First-principles data

- amorphous InGaZnO₄, O atom (bonded to 3 In and 1 Zn at 2.02 to 2.27 Å), defect-free, quenched sample 2: LAK on r²SCAN geometries (remark: such values missed their lab check; a learned potential made the glass) ¹⁷O NMR quadrupolar coupling parameter C_Q 0.66 MHz
- amorphous SiO₂ with 4.1 OH groups/nm², O atom (in a molecule with no bond to the surface; bonded to C; accepting an H bond from O) of intact adsorbed EtCOOH, coverage 0.69 per nm²: r²SCAN ΔSCF on r²SCAN+rVV10 geometries (remark: not checked against measurements; one small patch, and a learned potential made the glass; the surface is metastable, as it has a lower form) core-level O 1s binding-energy shift (relative to O bonded to C in gaseous EtCOOH) -0.35 eV, initial-state part of the O 1s shift (relative to O bonded to C in gaseous EtCOOH) 0.62 eV, final-state (screening) part of the O 1s shift (relative to O bonded to C in gaseous EtCOOH) -0.97 eV